K₂Cd₃F₈ in #166
functional: r²SCAN
shear modulus μ: 13 GPa
Young's modulus: 35 GPa

Mg2AsN3 in Cmc21
functional: r²SCAN
shear modulus μ: 77 GPa
Young's modulus: 196 GPa

Nb₂GaC MAX phase in #194
functional: r²SCAN
shear modulus μ: 112 GPa
Young's modulus: 280 GPa

V in Im-3m
functional: r²SCAN
shear modulus μ: 30 GPa
Young's modulus: 86 GPa
expt.: shear modulus = 48 GPa (bcc), Young's modulus = 127.6 GPa (isotropic mean value)

ordered Mn₃Ge₀.₅Si₀.₅ in #187
functional: r²SCAN
shear modulus μ: 70 GPa
Young's modulus: 169 GPa

MgBe₂Te₃ in #9
functional: r²SCAN
shear modulus μ: 27 GPa
Young's modulus: 69 GPa

Sr₂PdSn₆ in #64
functional: PBEsol
shear modulus μ: 27 GPa
Young's modulus: 69 GPa

Hf2Ti in P63/mmc
functional: r²SCAN
shear modulus μ: 66 GPa
Young's modulus: 162 GPa

CaAl2O4 in P21/m
functional: r²SCAN
shear modulus μ: 100 GPa
Young's modulus: 251 GPa

SrS3 in P-421m
functional: r²SCAN
shear modulus μ: 26 GPa
Young's modulus: 64 GPa

MgHgSn₂P₄ in #82
functional: r²SCAN
shear modulus μ: 31 GPa
Young's modulus: 79 GPa

rock-salt ZrN in Fm-3m
functional: PBEsol
shear modulus μ: 161 GPa
Young's modulus: 404 GPa
expt.: shear modulus = 160 GPa, Young's modulus = 510 GPa (fcc)